We ran HSE06 on the (11-20) surface of LiSnBr3 [R3c] (3.6 Å film) and found that its ionization energy is 7.03 eV.
When the (100) surface plane of CsCuS [#63] (7.9 Å thick) is calculated with HSE06, the ionization energy is 3.38 eV.
When the Al_Mo defect in a sheet of MoTe2 (molybdenum(IV) telluride) (x_Al = 6.25%) is calculated with r2SCAN, the ionization energy is 5.05 eV.
We ran HSE12s on the (010) surface plane of double perovskite Y2CoMnO6 (11.1 Å thick) (remark: doubtful: this k-mesh is coarse for a metal) and found that its ionization energy is 6.62 eV.
We ran r²SCAN+rVV10 on the (100) surface plane of PbZrO3 (lead zirconium oxide) [#14] (13.9 Å thick) and found that its ionization energy is 5.51 eV.
We ran PBEsol+D3(BJ) on the (11-20) surface plane of Zn3S2Se [#156] (3.9 Å thick) and found that its ionization energy is 6.02 eV.
We ran LDA on the (110) surface plane of Cs2NaTiF6 [#225] (12.3 Å thick) and found that its ionization energy is 2.24 eV.
We ran rVV10 on an ultrathin sheet of ScSbSe2Te [#8] (number of layers: 1) (remark: doubtful) and found that its ionization energy is 5.33 eV.
We ran r2SCAN on the (001) surface plane of KAlS2 [#15] (7.6 Å thick) and found that its ionization energy is 5.79 eV.
When a sheet of HfSn4SSe9 [Cm] (1 layer) is calculated with EV93 (remark: doubtful), the ionization energy is 5.57 eV.
We ran PBEsol on the (010) surface plane of Be2ZnSe3 [#9] (16.9 Å thick) and found that its ionization energy is 5.79 eV.
We ran MS-B86bl on the (100) surface plane of MgHg2Zn2Se5 [#119] (8.3 Å thick) and found that its ionization energy is 5.45 eV.
When the (11-20) surface of NiAs-type BaO [P63/mmc] (15.0 Å film) is calculated with r2SCAN, the ionization energy is 2.12 eV. Experimentally, BaO (Fm-3m) has an ionisation energy of 5 eV (photoemission threshold).
We ran HSE06+D3 on an ultrathin sheet of ordered Mg0.5Cd0.5I2 [#10] (2 monolayers) and found that its ionization energy is 6.97 eV.
When an ultrathin sheet of ordered Hf0.8Zr0.2Se2 [#12] (2 monolayers) is calculated with rVV10, the ionization energy is 5.68 eV.
We ran sX-LDA on the (11-20) surface of InAl4P3Sb2 [R3m] (4.1 Å film) and found that its ionization energy is 5.97 eV.
When the (001) surface plane of MnTiF6 (manganese(II) hexafluorotitanate) [#225] (15.8 Å thick) is calculated with WC, the ionization energy is 6.47 eV.
When an ultrathin sheet of InSb3S6 [#36] (number of layers: 1) is calculated with LDA, the ionization energy is 5.75 eV.
We ran HISS on an ultrathin sheet of SrGe2P2 [#166] (number of layers: 1) (remark: doubtful: this k-mesh is coarse for a metal) and found that its ionization energy is 5.21 eV.
We ran HSEsol on the (110) surface plane of YTaN2O [#26] (6.3 Å thick) and found that its ionization energy is 6.83 eV.
When the P_Si defect in a sheet of SiC (carborundum) (x_P = 4.17%) is calculated with TASK, the ionization energy is 2.87 eV.
When an ultrathin sheet of Ga2Se5 [#12] (number of layers: 1) is calculated with r²SCAN+D3(BJ), the ionization energy is 5.63 eV.
When an ultrathin sheet of HfZr2S6 [#148] (2 monolayers) is calculated with LDA, the ionization energy is 6.57 eV.
When an ultrathin sheet of Sb6STe8 is calculated with PBEsol (remark: doubtful), the ionization energy is 5.16 eV.
When the (100) surface of SrCl4 [P-1] (15.3 Å film) is calculated with PBEsol, the ionization energy is 7.33 eV.
When the (010) surface plane of MgCdHgTe3 [#8] (6.9 Å thick) is calculated with LDA, the ionization energy is 5.47 eV.
When the (11-20) surface plane of Cd3STe2 [#156] (6.6 Å thick) is calculated with r²SCAN+D3(BJ)-ATM, the ionization energy is 5.67 eV.
We ran PBEsol on the (111) surface plane of Ba2OsH6 [#225] (13.8 Å thick) and found that its ionization energy is 2.70 eV.
We ran r²SCAN+SOC on the (100) surface plane of Li2TlAsS4 [#121] (16.5 Å thick) and found that its ionization energy is 6.18 eV.
We ran LDA on the (11-20) surface plane of KNaHg2Br6 [#148] (7.1 Å thick) and found that its ionization energy is 6.67 eV.
We ran r²SCAN+rVV10 on a sheet of WMoSSe3 [P2/m] (2 layers) and found that its ionization energy is 5.61 eV.
When the (11-20) surface plane of MgZn4S4Te [#160] (5.9 Å thick) is calculated with PBEsol, the ionization energy is 5.64 eV.